Computed values

optB86b-vdW run on Ni2VSi [Fm-3m] finished: electronic DOS in a window of about ±0.2 eV centered on the Fermi energy = 0.851 states/eV per atom, mean Fermi velocity ⟨vF⟩ = 2.739 10⁵ m/s
DFT (PBEsol) run on Bi2Se [I41/amd], +1.5% uniaxial strain along [001], other dimensions held (remark: doubtful) finished: electronic DOS in a window of about ±0.2 eV centered on the Fermi energy = 0.430 states/eV per atom
DFT-LDA run on MnCd4Se5 [R3m], at 2 GPa finished: electronic DOS in a window of about ±0.2 eV centered on the Fermi energy = 0.011 states/eV per atom, maximum local spin moment = 4.657 Bohr magnetons
DFT (PBEsol) run on NbVO4 [Cmmm], (001)-plane biaxial strain: +3.6%, cell clamped out of plane finished: electronic DOS in a window of about ±0.2 eV centered on the Fermi energy = 0.524 states/eV per atom, spin polarization near the Fermi level = 80.31 %, maximum local spin moment = 1.543 Bohr magnetons, ΔE vs. the undeformed cell = 39.09 meV/atom, ⟨σ∥⟩ (tension positive) = 15.13 GPa
DFT-LDA run on Mg4VN4 [P-43m] finished: electronic DOS in a window of about ±0.2 eV centered on the Fermi energy = 0.368 states/eV per atom, spin polarization near the Fermi level = 93.46 %, maximum local spin moment = 0.897 Bohr magnetons
DFT (PBE) run on MnFe2Si [Fm-3m], -1% uniaxial strain along [111] finished: electronic DOS in a window of about ±0.2 eV centered on the Fermi energy = 0.997 states/eV per atom, mean Fermi velocity ⟨vF⟩ = 1.328 10⁵ m/s, spin polarization near the Fermi level = 98.55 %, maximum local spin moment = 2.412 Bohr magnetons
DFT (PBEsol) run on SnAuAg2 [P3m1] finished: electronic DOS in a window of about ±0.2 eV centered on the Fermi energy = 0.303 states/eV per atom, mean Fermi velocity ⟨vF⟩ = 11.08 10⁵ m/s
DFT (PBEsol) run on Ru4GeC3 [R3m] finished: electronic DOS in a window of about ±0.2 eV centered on the Fermi energy = 0.700 states/eV per atom
DFT-LDA run on A15 OsNb3 finished: electronic DOS in a window of about ±0.2 eV centered on the Fermi energy = 0.679 states/eV per atom
DFT (PBEsol) run on Nb3HfSi4 [Pm], uniaxial strain ε = +2.4% along [100] finished: electronic DOS in a window of about ±0.2 eV centered on the Fermi energy = 0.525 states/eV per atom
r2SCAN meta-GGA run on RbLaRu2O6 [P4/mmm] finished: electronic DOS in a window of about ±0.2 eV centered on the Fermi energy = 0.326 states/eV per atom, spin polarization near the Fermi level = -63.74 %, maximum local spin moment = 1.400 Bohr magnetons
DFT (PBE) run on rock-salt tantalum carbide [Fm-3m], uniaxial strain ε = +1% along [111] finished: electronic DOS in a window of about ±0.2 eV centered on the Fermi energy = 0.324 states/eV per atom, mean Fermi velocity ⟨vF⟩ = 9.359 10⁵ m/s, ΔE vs. the undeformed cell = 1.261 meV/atom, uniaxial stress (tension positive) = 4.138 GPa
DFT (PBEsol) run on stannite copper manganese tin selenide [I-42m], under +5.4% shear between [001] and [100] finished: electronic DOS in a window of about ±0.2 eV centered on the Fermi energy = 0.222 states/eV per atom, spin polarization near the Fermi level = 8.10 %, maximum local spin moment = 4.004 Bohr magnetons, ΔE vs. the undeformed cell = 5.463 meV/atom, shear stress τ = 1.393 GPa
PBE+D3(BJ) run on MoTaS4 [P-6m2], biaxial ε∥ = +1%, (0001) plane finished: electronic DOS in a window of about ±0.2 eV centered on the Fermi energy = 0.392 states/eV per atom, ΔE vs. the undeformed cell = 2.954 meV/atom, ⟨σ∥⟩ (tension positive) = 2.627 GPa
SCAN run on Al2Ga2N3Sb [Pm] finished: electronic DOS in a window of about ±0.2 eV centered on the Fermi energy = 0.229 states/eV per atom
DFT (PBE) run on TiTaO4 [Cmmm], keeping the TaNbO4 lattice finished: electronic DOS in a window of about ±0.2 eV centered on the Fermi energy = 0.462 states/eV per atom, spin polarization near the Fermi level = 36.89 %, maximum local spin moment = 0.382 Bohr magnetons
DFT (PBEsol) run on RuSnAs2 [R3m], at 0.5 GPa finished: electronic DOS in a window of about ±0.2 eV centered on the Fermi energy = 0.594 states/eV per atom, mean Fermi velocity ⟨vF⟩ = 4.768 10⁵ m/s
r2SCAN+rVV10 run on NiFeO2 [P4/mmm], biaxial ε∥ = -1.5%, (001) plane finished: electronic DOS in a window of about ±0.2 eV centered on the Fermi energy = 0.637 states/eV per atom, mean Fermi velocity ⟨vF⟩ = 1.494 10⁵ m/s, spin polarization near the Fermi level = -99.99 %, maximum local spin moment = 3.790 Bohr magnetons
DFT (PBEsol) run on AlCdTi4C2 [P-6m2], biaxial ε∥ = -0.8%, (10-10) plane finished: electronic DOS in a window of about ±0.2 eV centered on the Fermi energy = 0.527 states/eV per atom, ΔE vs. the undeformed cell = 1.725 meV/atom, ⟨σ∥⟩ (tension positive) = -2.425 GPa
PBE+D3(BJ) run on ScSbSe2Te [R3m], +0.8% biaxial strain in the (0001) plane (remark: doubtful) finished: electronic DOS in a window of about ±0.2 eV centered on the Fermi energy = 0.102 states/eV per atom
rev-vdW-DF2 run on InBNAs [Cm] finished: electronic DOS in a window of about ±0.2 eV centered on the Fermi energy = 0.391 states/eV per atom, mean Fermi velocity ⟨vF⟩ = 4.870 10⁵ m/s
DFT (PBEsol) run on VFeS2Te2, 2D sheet finished: electronic DOS in a window of about ±0.2 eV centered on the Fermi energy = 0.445 states/eV per atom, spin polarization near the Fermi level = -6.93 %, maximum local spin moment = 0.416 Bohr magnetons
DFT (PBEsol) run on CoMoTi [Ima2], biaxial ε∥ = +2.4%, (100) plane finished: electronic DOS in a window of about ±0.2 eV centered on the Fermi energy = 1.088 states/eV per atom, ΔE vs. the undeformed cell = 17.47 meV/atom, ⟨σ∥⟩ (tension positive) = 8.123 GPa
MS2 run on AuInSb2 [P3m1] finished: electronic DOS in a window of about ±0.2 eV centered on the Fermi energy = 0.529 states/eV per atom, mean Fermi velocity ⟨vF⟩ = 6.575 10⁵ m/s